When Cr$_2$I$_2$OSe [Pmm2, #25] (lattice fixed to that of Cr$_2$OSI$_2$) is calculated with rev-vdW-DF2, the magnetization M is 1.00 μ_B/atom.

We ran MACE-MPA-0 (machine-learned potential) on Pb2TiSnO6 [I4mm] and found that its minimum optical phonon frequency ω$_{min}$ at the Γ point (imaginary modes negative) is -73.72 cm⁻¹.

We ran LDA on Hg$_2$Te$_3$Zn [C2, #5] (ε$_{biax}$ = -1% in the (001) plane) and found that its electron effective mass is 0.22 m_0.

We ran PBE on Li$_2$NbO$_6$Ta [R3, #146] (ε$_{biax}$ = +2.4% in the (0001) plane) and found that its relative change in the (0001) interplanar spacing is -1.246 %.

We ran PBEsol on CrN$_2$W [P6$_3$/mmc, #194] (remark: doubtful) and found that its enthalpy of formation is -0.59 eV atom⁻¹.

When GeSi [P3m1, #156] is calculated with GFN1-xTB (tight binding), the minimum optical phonon frequency ω$_{min}$ at the Γ point (imaginary modes negative) is 47.70 cm⁻¹.

We ran PBEsol on CdO$_3$Sn [R32, #155] and found that its electron effective mass is 0.15 m_0.

We ran PET-OMat-S (machine-learned potential) on Eu$_2$O$_4$Ti [I4/mmm, #139] and found that its average volume per atom is 13.6 Å³ per atom.

When CdMg$_2$O$_4$Zn [Pm, #6] is calculated with AM05 (remark: doubtful), the directional harmonic mean hole mass ⟨1/m$_h$*⟩⁻¹ is 0.706 m_0.

We ran PBE+rVV10L on KLaO$_6$Ti$_2$ [I$\bar{4}$2m, #121] and found that its calculated VBM–CBM gap is 1.97 eV.

We ran PET-OMat-S (machine-learned potential) on InP$_2$Sb [Cm, #8] and found that its enthalpy of formation is 0.11 eV atom⁻¹.

When Cd$_2$SeTe [R3m, #160] (ε$_{biax}$ = +3% in the (0001) plane) is calculated with PBEsol, the relative change in the (0001) interplanar spacing is -2.528 %.